HfAg2Cl6 (space group R-3) was studied in DSH, where its calculated band gap equals 5.93 eV.
Within DD-RSH-CAM, Be2Zn2SeS3 (space group Cm) is found to have a calculated band gap of 4.53 eV.
Pb3SnSSe3 (space group R3m) was studied in HSE, where its calculated band gap equals 0.35 eV.
Rb2HfBr6 (space group I4/m) was studied in DD-r2SCANH+SOC, where its calculated band gap equals 5.66 eV.
Within r²SCAN, ordered Cd0.5Hg0.25Zn0.25Te (space group Amm2) is found to have a calculated band gap of 0.70 eV.
magnesium sulfide (space group R3m) was studied in GGA-PBEsol, where its calculated band gap equals 3.31 eV.
Ga4PN2Sb (space group Pm) was studied in HSE, where its calculated band gap equals 0.00 eV.
Within r²SCAN, Sc2Pd2Zn (space group Immm) (on the lattice of Sc2Ni2Zn) is found to have a calculated band gap of 0.00 eV.
Mg2K2Si2O7 (space group P-31m) was studied in HSE, where its calculated band gap equals 6.98 eV.
Within BEEF-vdW, GaBr2I (space group P-1) (at 6 GPa) is found to have a calculated band gap of 2.13 eV.
RbScO2 (space group P63/mmc) (+2% uniaxial strain along [1-100], other dimensions held) was studied in WC, where its calculated band gap equals 3.38 eV.
sulfur (space group Cmcm) (at 8 GPa) was studied in HSE06+D3, where its calculated band gap equals 0.99 eV. Experiment gives S (Fddd) at ambient pressure a band gap of 2.5 eV.